r2SCAN meta-GGA predicts that an Au_{Pd} center (site 2 of 2) in NaPd3Ge2 (Imma) (1 in 18) has a length of lattice vector a of 7.298 Å, a lattice parameter b of 10.04 Å, a c-axis length of 5.820 Å, a mean distance between the dopant and its 4 nearest neighbours of 2.588 Å and a change in average atomic volume of 0.707 %.
r2SCAN meta-GGA predicts that a Mn_{Ti} center in TiRu3RhAl3 (P4mm) (1 in 4) (remark: doubtful) has a substitution energy of 1.45 eV.
B3PW91 predicts that a neutral Cd-on-Zn antisite in MgCd2Zn2O5 (Cm) (30-atom cell) has a calculated max. energy gap near EF of 2.129 eV and a calculated occupied-unoccupied gap of 2.129 eV.
r2SCAN meta-GGA predicts that a Zr_{Ti} center in TiWNiCu (P4mm) (25% Zr) has a DOS within ~0.4 eV of EF of 0.795 states/eV per atom and a spin polarization P close to the Fermi level of 5.74 %.
DFT (PBEsol) predicts that the (100) face of ScPd2In7 (I4/mmm) (9.0 Å film) (remark: doubtful) has a DOS within ~0.2 eV of EF of 0.611 states/eV per atom.
DFT (PBEsol) gives a Pb_{Ni} center in Ni (Fm-3m) (1 in 27) a substitution energy of 1.43 eV.
MACE-MPA-0 (machine-learned potential) predicts that the (10-10) face of LaCu3Ge2 (P6_3/mmc) (10.6 Å film) has a surface formation energy of 1.15 J/m2.
r2SCAN meta-GGA gives a K_{Ba} center in BaCaCdAs2 (Cmc2_1) (1 in 6) a length of lattice vector a of 4.438 Å, a lattice parameter b of 17.92 Å, a c-axis length of 7.154 Å, a mean distance between the dopant and its 5 nearest neighbours of 3.397 Å and a change in average atomic volume of -0.133 %.